Simulation summary

Calculations on Nb3V9Au6C8 (P31m) with DFT-r2SCAN yield a total magnetic moment per atom of 0.00 μB/atom.